Calculated properties

Mn$_2$Sr$_3$P$_4$ [C2/c]; PBE; lattice constant a 12.58 Å; lattice constant b 10.03 Å; lattice constant c 6.847 Å; β of the conventional cell 99.90 °